Compound; Space group; System; Functional; Result
ZnGa₂SiAs₄; I-42m, no. 121; -; the study of doping limits (r2SCAN, against HSE06's band edges); "n-type dopability limit below the conduction-band minimum (CBM) 0.714 eV; p-type doping limit relative to the valence band maximum 0.00 eV"
YPd₂Al₃; P6/mmm, no. 191; -; r²SCAN; B_0 124 GPa
WNiB2; Pnma; -; r²SCAN; net magnetization 0.00 μB per atom
NbW₇; P4/mmm, no. 123; (112) face; r²SCAN; surface energy γ 3.43 J/m²
Ga₂BiP; I-42d, no. 122; Mgᵢ; the study of a defect (r2SCAN+rVV10, against HSE06's band edges); "defect formation energy for a midgap Fermi level, minimized over the allowed atomic chemical potentials 1.58 eV; interstitial formation energy at mid-gap (elemental reference) 0.92 eV"
AuSi; Cmcm, no. 63; (110) face; r2SCAN+rVV10; surface energy γ 0.83 J/m²
Mg₂Ti₃O₈; P6₃mc, no. 186; (11-20) face; r²SCAN; surface energy γ 1.37 J/m²
YIn₂Pb; P4/mmm, no. 123; (212) face; r²SCAN; electron work function 3.77 eV